Computed values

Calculations on P in an interstitial position (P_i) in orthorhombic ZnTi6N4 in Cmcm with DFT (r2SCAN) (remark: with one N atom pushed out of its site) yield a volume that one added P atom takes up of 22.2 Å³.